Computed values

crystal  symmetry  case  functional  remark  result
Ti₅Ni₃  P4/mmm  scandium substituting for titanium (Sc_Ti) (14-fold site), 1 in 20  LDA  -  near-Fermi-level density of states (DOS, window half-width ≈ 0.4 eV) 1.117 states/eV per atom
Pt₅NiAs  Pmmm  -  HSE06  doubtful: the run may have ended in a false, metastable or unconverged electronic or spin state  near-Fermi-level density of states (DOS, window half-width ≈ 0.4 eV) 0.370 states/eV per atom; highest spin magnetic moment among all atomic sites 1.572 μ_B
CaMgCu  P4/nmm  Au substituting for Cu, 12.5% Au  r2SCAN+SOC  -  near-Fermi-level density of states (DOS, window half-width ≈ 0.4 eV) 0.535 states/eV per atom
La₈AgGa₂  P-1  -  r2SCAN  -  near-Fermi-level density of states (DOS, window half-width ≈ 0.4 eV) 1.062 states/eV per atom
Ca2CoPtN  P4/mmm  neutral Co vacancy, 30-atom cell  r2SCAN  doubtful: the cells may be in different spin or electronic states, so their differences needn't come from the stated change  near-Fermi-level density of states (DOS, window half-width ≈ 0.4 eV) 0.307 states/eV per atom
alpha-Sn  Fd-3m  substitutional chromium atom (Cr_Sn), 1 in 32  PBEsol  -  near-Fermi-level density of states (DOS, window half-width ≈ 0.4 eV) 0.213 states/eV per atom; highest spin magnetic moment among all atomic sites 3.329 μ_B
Sc₄BiAs₂  P2₁/m  neutral scandium vacancy (V_Sc) (3-fold site), 28-atom cell  HSE06  -  near-Fermi-level density of states (DOS, window half-width ≈ 0.4 eV) 0.397 states/eV per atom
Ni13Au3  Amm2  Li substituting for Au (next to 2 Au and 10 Ni), 1 in 6  PBEsol  -  near-Fermi-level density of states (DOS, window half-width ≈ 0.4 eV) 1.439 states/eV per atom; net magnetic moment of the simulation cell (spin only) 14.95 μ_B; highest spin magnetic moment among all atomic sites 0.680 μ_B